Calculated properties

Crystal  Case  Functional  Weight of Fe-centered 3d orbitals in the vertical-ionization hole orbital [%]  Weight of C-centered 2p orbitals in the vertical-ionization hole orbital [%]  Weight of O-centered 2p orbitals in the vertical-ionization hole orbital [%]  RMS radius of the orbital vacated by vertical ionization [Å]
gaseous Fe(CO)4(PF3)  name: tetracarbonyl(trifluorophosphine)iron  ωB97M-V//ωB97X-D3(BJ)  60  17  14  1.6